Calculated properties

Crystal; System; Theory; Remark; Result
freestanding (110)-oriented nonpolar Pbcn HfO2 thin film with a thickness of 4 cation layers; indices in the a, b, c = 4.9, 5.7, 5.2 Å setting, adsorbate-free; one-shot HSE06 on r2SCAN+rVV10 orbitals and geometries; not checked against measurements; "γ_surf (mean of both faces) 1.48 J m-2; relative energy with the bulk monoclinic (P21/c) phase set to zero 516.2 meV per cation; parent-crystal ΔE vs. bulk monoclinic (P21/c) 65.4 meV per cation"
free-standing (101) slab of tetragonal (P42/nmc) ZrO2 with 5 cation layers; indexed with a = 3.6 Å, b = 3.6 Å, c = 5.2 Å, coverage of 4 HF per 45 Å² on each surface; r2SCAN on r2SCAN+rVV10 geometries; not checked against measurements; "γ_surf (mean of both faces, relative to the crystal and free HF at 0 K) -1.02 J m-2; energy measured from the monoclinic (P21/c) bulk and a reservoir of free HF at 0 K -209.1 meV per cation; parent-crystal ΔE vs. bulk monoclinic (P21/c) 79.8 meV per cation; ΔE_ads per HF vs. the bare slab (exothermic if negative) -1.601 eV"
slab model of the orthorhombic Pca21 Hf0.5Zr0.5O2 (010) surface (free-standing, 4 cation layers); Ps along c, interleaved Hf and Zr atomic layers, nothing adsorbed; LDA on r2SCAN+rVV10 geometries; not checked against measurements; "γ_surf (mean of both faces) 2.01 J m-2; relative energy with the bulk monoclinic (P21/c) phase set to zero 875.0 meV per cation; parent-crystal ΔE vs. bulk monoclinic (P21/c) 43.3 meV per cation; magnitude of the vacuum potential step across the slab 0.00 eV"